Calculated properties

| compound | symmetry | system | theory | remark | E$_{form}$ [eV] |
|---|---|---|---|---|---|
| Fr3IrF6 | Fm-3m | neutral Ir vacancy, 40-atom cell, from the pure elements | DFT-PBEsol | - | 2.07 |
| TaPt3Se6Te2 | P3m1 | neutral Se vacancy (site 1 of 6), 36-atom cell, from the pure elements | rVV10 | - | 2.31 |
| AuPd$_{14}$Zr | P4/mmm | neutral C at an interstitial site, vs. pure elements, 32 atoms/cell | DFT-PBEsol | - | 0.64 |
| AgPd$_2$Zn | P4/mmm | neutral Ag antisite on the Pd site, vs. pure elements, 32 atoms/cell | MS-B86bl | doubtful: it includes the strain energy of another functional's geometry | 0.46 |
| rhombohedral LaGaO3 | R-3c | neutral La-on-Ga antisite, 30-atom cell, from the pure elements | PET-OMat-S (machine-learned potential) | - | -0.73 |
| BaSn$_2$Te$_3$ | Pmc2$_1$ | neutral Sn antisite on the Te site (next to 2 Ba and 4 Sn), vs. pure elements, 24 atoms/cell | MS1 | doubtful: it includes the strain energy of another functional's geometry | 2.04 |
| Co$_3$Ge$_6$Ni$_3$Zr | P31m | neutral missing Co atom, vs. pure elements, 39 atoms/cell | r2SCAN+rVV10 | - | 0.73 |
| AgF$_6$Hg | P-1 | neutral Hg interstitial, vs. pure elements, 32 atoms/cell | DFT-HSE06 | doubtful: it includes the strain energy of another functional's geometry | -4.62 |
| Br$_3$ClGeRb$_2$ | Immm | neutral missing Br atom (6-fold site), vs. pure elements, 35 atoms/cell | SevenNet-l3i5 (machine-learned potential) | - | 1.81 |
| S$_4$Te$_2$VZr$_2$ | Cm | neutral vanadium antisite on the Zr site (4-fold site), vs. pure elements, 27 atoms/cell | DFT-r2SCAN | doubtful: it includes the strain energy of another functional's geometry | 2.12 |
| N$_6$Nb$_4$TaZr | P3m1 | neutral missing Nb atom (site 3 of 4), vs. pure elements, 48 atoms/cell | DFT-HSE06 | doubtful: it includes the strain energy of another functional's geometry | 3.07 |
| VNi | P4/nmm | neutral Ni-on-V antisite, 32-atom cell, Ni-rich | DFT-PBEsol | - | 0.38 |
| Pt$_5$S$_4$Se$_5$Te | P3m1 | neutral missing Pt atom (site 4 of 5), vs. pure elements, 45 atoms/cell | SOGGA | doubtful: it includes the strain energy of another functional's geometry | 2.98 |
| LaPSe | Pnma | neutral missing P atom, vs. pure elements, 24 atoms/cell | r2SCAN+D3(BJ) | - | 1.18 |
| AuC$_2$Rb | P4/mmm | neutral Rb interstitial, vs. pure elements, 32 atoms/cell | r2SCAN+D3(BJ) | - | -0.35 |
| Cd$_2$Mg$_2$O$_7$Zn$_3$ | R3m | neutral missing Cd atom (site 2 of 2), vs. pure elements, 42 atoms/cell | DFT-r2SCAN | doubtful | 5.04 |